{"compound": "VTaO4", "space_group": "Cmmm", "method": "DFT (LDA)", "electronic density of states near the Fermi level (within about 0.2 eV) [states/eV per atom]": 0.602, "DOS spin polarization near EF [%]": 90.85, "largest atomic spin magnetic moment [Bohr magnetons]": 1.689}
{"compound": "HfMoN2", "space_group": "P-6m2", "system": "(11-20) slab, d_slab = 3.6 Å", "method": "DFT (LDA)", "electronic density of states near the Fermi level (within about 0.2 eV) [states/eV per atom]": 0.680}
{"compound": "HfRu", "system": "(110) film, about 9 Å thick, with Zr for the outermost Hf", "method": "DFT (LDA)", "electronic density of states near the Fermi level (within about 0.2 eV) [states/eV per atom]": 0.708}
{"compound": "RuCoAl2", "space_group": "P2_1", "system": "(100) slab, d_slab = 9.3 Å", "method": "DFT (LDA)", "electronic density of states near the Fermi level (within about 0.2 eV) [states/eV per atom]": 1.232}
{"compound": "IrPtGeSi", "space_group": "Pmc2_1", "system": "(010) slab, d_slab = 12.2 Å", "method": "DFT-PBE", "electronic density of states near the Fermi level (within about 0.2 eV) [states/eV per atom]": 0.210}
{"compound": "W", "system": "(110) slab, d_slab = 8.9 Å", "method": "revPBE", "electronic density of states near the Fermi level (within about 0.2 eV) [states/eV per atom]": 0.711}
{"compound": "fcc Co", "system": "(110) slab, d_slab = 7.3 Å", "method": "DFT-PBEsol", "remark": "doubtful", "electronic density of states near the Fermi level (within about 0.2 eV) [states/eV per atom]": 2.705}
{"compound": "YCl", "space_group": "R-3m", "system": "2D form, 1L nanosheet", "method": "r2SCAN+D3(BJ)", "electronic density of states near the Fermi level (within about 0.2 eV) [states/eV per atom]": 1.803}
{"compound": "TiGeSi", "space_group": "Fdd2", "system": "(010) surface, 4.3 Å film", "method": "rev-vdW-DF2", "electronic density of states near the Fermi level (within about 0.2 eV) [states/eV per atom]": 0.755}
{"compound": "Ta2TiC3", "space_group": "Immm", "system": "(001) surface, 9.4 Å film", "method": "WC", "electronic density of states near the Fermi level (within about 0.2 eV) [states/eV per atom]": 0.364}
{"compound": "PtSeTe", "space_group": "P3m1", "system": "(11-20) slab, d_slab = 5.9 Å", "method": "DFT-PBE", "remark": "doubtful", "electronic density of states near the Fermi level (within about 0.2 eV) [states/eV per atom]": 0.390}
{"compound": "CoNiAl2", "space_group": "P2_1", "system": "(100) slab, d_slab = 4.6 Å", "method": "optB88-vdW", "remark": "doubtful", "electronic density of states near the Fermi level (within about 0.2 eV) [states/eV per atom]": 0.733}
{"compound": "MgMnGe", "space_group": "P4/nmm", "system": "(100) slab, d_slab = 7.8 Å", "method": "DFT-PBE", "electronic density of states near the Fermi level (within about 0.2 eV) [states/eV per atom]": 0.708, "DOS spin polarization near EF [%]": -7.43, "largest atomic spin magnetic moment [Bohr magnetons]": 2.891}
{"compound": "TiTaC2", "space_group": "R-3m", "method": "r2SCAN+SOC", "electronic density of states near the Fermi level (within about 0.2 eV) [states/eV per atom]": 0.268}
{"compound": "alpha-NiS", "space_group": "P6_3/mmc", "system": "(10-10) slab, d_slab = 6.0 Å", "method": "DFT-PBE", "remark": "doubtful", "electronic density of states near the Fermi level (within about 0.2 eV) [states/eV per atom]": 0.606}
{"compound": "Fe4Co", "space_group": "C2/c", "system": "(001) surface, 4.4 Å film", "method": "DFT-PBEsol", "remark": "doubtful", "electronic density of states near the Fermi level (within about 0.2 eV) [states/eV per atom]": 2.287}
{"compound": "AuCu", "system": "(110) film, about 10 Å thick", "method": "DFT-PBE", "remark": "doubtful", "electronic density of states near the Fermi level (within about 0.2 eV) [states/eV per atom]": 0.366}
{"compound": "RuRh", "space_group": "R-3m", "method": "DFT-PBEsol", "electronic density of states near the Fermi level (within about 0.2 eV) [states/eV per atom]": 0.978, "average electron speed at the Fermi level [10⁵ m/s]": 6.276}
{"compound": "NaPb", "space_group": "P4/mmm", "system": "(110) slab, d_slab = 4.8 Å", "method": "PBE+SOC", "electronic density of states near the Fermi level (within about 0.2 eV) [states/eV per atom]": 0.533}
{"compound": "Nb2CN", "space_group": "Pmmn", "system": "(001) slab, d_slab = 18.8 Å", "method": "DFT-r2SCAN", "electronic density of states near the Fermi level (within about 0.2 eV) [states/eV per atom]": 0.388}
{"compound": "TiNiSi2", "system": "film with its surfaces parallel to the (001) planes, ~10 Å thick, indexed on the ordered crystal's axes, outermost Ti replaced by Ta", "method": "DFT-r2SCAN", "electronic density of states near the Fermi level (within about 0.2 eV) [states/eV per atom]": 0.590}
{"compound": "LaSbTe", "space_group": "P4/nmm", "method": "DFT-PBE", "remark": "doubtful", "electronic density of states near the Fermi level (within about 0.2 eV) [states/eV per atom]": 0.166}
{"compound": "sudburyite (PdSb)", "space_group": "P63/mmc", "system": "(11-20) surface, 8.1 Å film", "method": "DFT-PBEsol", "electronic density of states near the Fermi level (within about 0.2 eV) [states/eV per atom]": 0.482}
{"compound": "AlCu", "space_group": "P4/mmm", "system": "(110) surface, 7.9 Å film", "method": "DFT-PBEsol", "electronic density of states near the Fermi level (within about 0.2 eV) [states/eV per atom]": 0.334}
{"compound": "Ta2V", "space_group": "I4/mmm", "system": "(110) surface, 11.2 Å film", "method": "vdW-DF-cx", "electronic density of states near the Fermi level (within about 0.2 eV) [states/eV per atom]": 1.391}
{"compound": "NbTi", "space_group": "Cmmm", "system": "(100) slab, d_slab = 6.4 Å", "method": "DFT-PBEsol", "electronic density of states near the Fermi level (within about 0.2 eV) [states/eV per atom]": 1.385}
{"compound": "FeNiB2", "space_group": "Amm2", "method": "RPBE", "electronic density of states near the Fermi level (within about 0.2 eV) [states/eV per atom]": 0.375, "average electron speed at the Fermi level [10⁵ m/s]": 3.533, "DOS spin polarization near EF [%]": 12.00, "largest atomic spin magnetic moment [Bohr magnetons]": 1.143}
{"compound": "CoAl2", "space_group": "P-3m1", "system": "(11-20) surface, 4.1 Å film", "method": "DFT (LDA)", "electronic density of states near the Fermi level (within about 0.2 eV) [states/eV per atom]": 0.995, "DOS spin polarization near EF [%]": -50.70, "largest atomic spin magnetic moment [Bohr magnetons]": 1.180}
{"compound": "Bi-I", "system": "(11-20) slab, d_slab = 13.8 Å", "method": "PBE+D4", "electronic density of states near the Fermi level (within about 0.2 eV) [states/eV per atom]": 0.314}
{"compound": "WNi4", "space_group": "I4/m", "system": "(110) surface, 12.0 Å film", "method": "revPBE", "electronic density of states near the Fermi level (within about 0.2 eV) [states/eV per atom]": 0.984}
{"compound": "HfTiGe2Si2", "space_group": "C2", "method": "DFT-PBE", "electronic density of states near the Fermi level (within about 0.2 eV) [states/eV per atom]": 0.335}
{"compound": "CoNi2Si6", "space_group": "Immm", "method": "AM05", "electronic density of states near the Fermi level (within about 0.2 eV) [states/eV per atom]": 0.142}